DFT results

DFT-r2SCAN gives A15 tungsten a computed band gap E$_g$ of 0.00 eV. In the lab, it shows a band gap of 0 eV (β, a metal, no gap).